PBE predicts that the TiIrO4(1 0 0) surface in Cmmm (thickness t = 6.4 Å) has a density of states within about 0.2 eV of the Fermi level of 0.500 states/eV per atom.
PBEsol gives the (11-20) surface of Cd2SSe in R-3m (5.9 Å film) a density of states within about 0.2 eV of the Fermi level of 0.383 states/eV per atom.
PBEsol gives the CaAu2Cd(1 1 0) surface in Fm-3m (thickness t = 7.3 Å) (remark: doubtful) a density of states within about 0.2 eV of the Fermi level of 0.436 states/eV per atom.
LDA gives the Heusler Ru2TiSn(1 1 0) surface (thickness t = 8.8 Å) (remark: doubtful) a density of states within about 0.2 eV of the Fermi level of 0.590 states/eV per atom.
r²SCAN gives the Li2IrGa(1 1 0) surface in F-43m (thickness t = 8.4 Å) a density of states within about 0.2 eV of the Fermi level of 0.415 states/eV per atom.
PBE gives HfN in P63/mmc a density of states within about 0.2 eV of the Fermi level of 0.254 states/eV per atom and a mean Fermi velocity of 5.064 10⁵ m/s.
PBEsol predicts that the Ru2CoAl3(1 0 0) surface in Cmmm (thickness t = 4.1 Å) has a density of states within about 0.2 eV of the Fermi level of 1.458 states/eV per atom.
PBE predicts that the AuCuSn2(11-20) surface in P-3m1 (thickness t = 8.6 Å) has a density of states within about 0.2 eV of the Fermi level of 0.482 states/eV per atom.